AlN (F-43m) | DD-r²SCANH | excess of the smallest direct bandgap over the fundamental bandgap at the DD-r2SCANH level 1.00 eV